crystal & case & method & isotropic ¹³C hyperfine coupling a [MHz] & axial ¹³C hyperfine coupling b (A∥ = a + 2b) [MHz] & net spin on the atom (in its Voronoi cell) [electrons] & net s spin on the atom (in its PAW sphere) [electrons] & net p spin on the atom (in its PAW sphere) [electrons] \\
\hline
4H-carborundum & nearest-neighbor Cl(C)–H(i) pair, 4H polytype, charge -1, spin 1/2, on the hexagonal site of C, about C1 symmetry, nucleus: C with 4 Si at 1.88 to 1.91 Å, 4.4 Å from the atom with the most spin & DFT-HSE06 & 23.1 & 1.78 & 0.018 & 0.003 & 0.009 \\